| crystal | space group | method | crystallographic density Dx [g/cm^3] | mean distance to the closest neighbouring atom [Å] | lattice parameter a [Å] | lattice parameter b [Å] | lattice constant c [Å] | β (conventional cell) [deg] |
|---|---|---|---|---|---|---|---|---|
| Ta2Pb2Se3S | Cm | r2SCAN | 9.089 | 2.642 | 37.71 | 3.444 | 5.957 | 99.09 |